Calculated properties

According to r2SCAN+D3(BJ), Pb substituting for Ga (site 5 of 7) in Ga7AlTe4Se4 (P3m1) (1 in 21) has an energy of substitution of 1.68 eV. According to r2SCAN+D3(BJ), Hf₃SSeTe₄ (P3m1) has a lattice constant a of 3.875 Å and a lattice constant c of 19.68 Å. At the WC level, the (001) surface of TlCO₂H (Pnna) (d_slab = 8.7 Å) (remark: doubtful: it includes the strain energy of another functional's geometry) shows a γ_surf of 0.22 J/m². At the MACE-MPA-0 (machine-learned potential) level, Ga₂InBNP₃ (P1) shows a modulus of rigidity (Hill average) of 33.67 GPa, a Hill Young's modulus EH of 88.11 GPa, an ω_max(Γ) of the simulation cell of 586.3 cm-1, a mixing energy relative to Ga₃BNP₃ and In₃BNP₃ in the Cm structure of 17.58 meV/atom, a Poisson's ratio (Hill) of 0.308 and an isotropic aggregate VP of 5.162 km/s. At the HSE06 level, a neutral nitrogen vacancy (VN) (site 1 of 7) in scandium indium aluminum nitride (Sc₃InAl₃N₇) (Cm) (42-atom supercell, referenced to the pure elements) (remark: doubtful: it includes the strain energy of another functional's geometry) shows a formation energy E_f of 3.84 eV. According to PBEsol, the (001) surface of RhNi4 (I4/mmm) (8.7 Å film) has a DOS near EF (about ±0.2 eV) of 1.836 states/eV per atom, a spin polarization near EF of -48.04 % and a highest spin moment of any atom of 0.784 Bohr magnetons. At the mTASK level, ordered W₀.₂₅Mo₀.₇₅C (Pmn2₁) shows a DOS near EF (about ±0.4 eV) of 0.182 states/eV per atom. At the r2SCAN+rVV10 level, magnesium incorporated on the indium sublattice (MgIn) (site 2 of 2) in intermetallic Sc₁₂ZnIn₃ (P4/mmm) (1-in-6 replacement) shows an energy of substitution of 1.55 eV. According to r2SCAN+SOC, the (101) surface of intermetallic Ti₅AlPb₂ (I4/mcm) (d_slab = 6.9 Å) has a DOS near EF (about ±0.2 eV) of 1.117 states/eV per atom. According to r2SCAN, V substituting for Si in beta-MoSi2 (P6222) (1 in 18) has an energy of substitution of 1.16 eV. According to r2SCAN, the (112̄0) surface of cesium gold arsenide (Cs₅AuAs₂) (R3̄m) (d_slab = 15.3 Å) has a VBM depth below vacuum of 1.87 eV. According to HSE06, a thin film exposing the (101) face of intermetallic Mg₂HfZn₃ (roughly 12 Å in thickness, a {310} face of the cubic parent, outermost magnesium substituted with lithium) has a calculated band gap Eg of 0.00 eV. At the PET-MAD-S 1.6 (machine-learned potential) level, intermetallic ZrNb₄VIr₂ (P4̄m2) shows a cell volume per atom of 17.0 A^3/atom. At the MACE-MPA-0 (machine-learned potential) level, iron incorporated on the nickel sublattice (FeNi) (next to 6 Co, 4 Cr and 2 Ni) in intermetallic Cr₂Co₃Ni₃ (Pmmm) (1-in-12 replacement) shows an energy of substitution of 0.08 eV. According to AM05, a neutral Zn vacancy (site 1 of 3) in MgZnSe2 (Cm) (24-atom cell, from the pure elements) (remark: doubtful: it includes the strain energy of another functional's geometry) has a formation energy E_f of 3.40 eV. According to LDA, a neutral Ga vacancy in Au4GaSnSb2 (I4/mmm) (32-atom cell) has a DOS near EF (about ±0.4 eV) of 0.447 states/eV per atom. According to SCAN+rVV10, tungsten titanium iridium oxide (WTi₂IrO₈) (Cmm2) has a DOS near EF (about ±0.4 eV) of 0.200 states/eV per atom. At the HSEsol level, a neutral Ga-on-Rh antisite (next to 4 Ga, 1 Ge and 8 Rh) in Rh5Ga2Ge (Pbam) (32-atom cell) shows a DOS near EF (about ±0.4 eV) of 0.350 states/eV per atom. According to SevenNet-0 (machine-learned potential), Al₃PAs₂ (Cmc2₁) has a modulus of rigidity (Hill average) of 35.32 GPa, a Hill Young's modulus EH of 91.95 GPa, a Poisson's ratio (Hill) of 0.302, an empirical-model Hv of 5.334 GPa, an isotropic aggregate VP of 6.230 km/s and a polycrystalline transverse sound velocity of 3.321 km/s. At the r2SCAN level, sulfur incorporated on the nitrogen sublattice (SN) (next to 2 Hf and 4 Zr) in hafnium zirconium nitride (Hf₂Zr₂N₃) (P1̄) (1-in-12 replacement) (remark: doubtful) shows an energy of substitution of 2.13 eV. According to r2SCAN, a neutral tantalum vacancy (VTa) (next to 1 Mo and 7 W) in intermetallic Ta₆W₅Mo (Immm) (calculated in a cell of 24 atoms) has a mean radial shift ⟨Δr⟩ of the defect's first neighbours (negative if inward) of -0.062 Å and a maximum host-atom displacement Δr_max of 0.070 Å. According to PET-OMat-S (machine-learned potential), intermetallic CoNi₄Al₅ (C2/m) has an E_form of -0.63 eV/atom. At the r2SCAN+D4 level, oxygen incorporated on the hydrogen sublattice (OH) (site 1 of 3) in francium rubidium hydride (FrRb₄H₅) (Immm) (1-in-15 replacement) shows an energy of substitution of -1.31 eV. At the PBEsol level, intermetallic Mg₉LaSc₂ (C2/m) shows a DOS near EF (about ±0.4 eV) of 0.922 states/eV per atom. At the HSE06 level, the (100) surface of Ag₃AsS₄ (silver tetrathioarsenate) (Pmn2₁) (d_slab = 7.7 Å) shows an average nearest-neighbour interatomic distance of 2.291 Å, a slab thickness between the outermost nuclei of 7.595 Å and a minimum nearest-neighbour distance of 2.142 Å. At the PBEsol+D3(BJ) level, ordered InSbSe₁.₅Te₁.₅ (P1) (remark: doubtful: it includes the strain energy of another functional's geometry) shows an E_form of -0.21 eV/atom. At the r2SCAN level, silver incorporated on the iridium sublattice (AgIr) in intermetallic Mg₃Ir₃ZnGa₂ (P6̄2m) (1-in-9 replacement) shows a lattice constant a of 7.341 Å, a lattice constant c of 2.880 Å, an average nearest-neighbor distance at the 13-coordinate dopant site of 2.856 Å and a relative change in mean atomic volume of 1.584 %. At the r2SCAN level, the (10-10) surface of La3IrPd2Sn3 (P-62m) (19.6 Å film) shows an electron work function of 2.59 eV. At the r2SCAN level, the (001) surface of Pt4Cu5 (I4/mmm) (7.6 Å film) shows an average nearest-neighbour interatomic distance of 2.551 Å, a slab thickness between the outermost nuclei of 5.630 Å and a minimum nearest-neighbour distance of 2.524 Å. At the SevenNet-l3i5 (machine-learned potential) level, MnMg₁₁B₄N₁₂ (Cm) (near pair) shows a pair binding energy (negative = bound) of -1.010 eV. According to MACE-MPA-0 (machine-learned potential), CsLiI2 (P4/nmm) has a cell volume per atom of 42.4 A^3/atom. According to PBEsol, the (110) surface of strontium lanthanum cobalt hydride (SrLaCoH₆) (F4̄3m) (d_slab = 5.1 Å) has a DOS near EF (about ±0.2 eV) of 0.353 states/eV per atom, a spin polarization near EF of 24.63 % and a highest spin moment of any atom of 0.060 Bohr magnetons.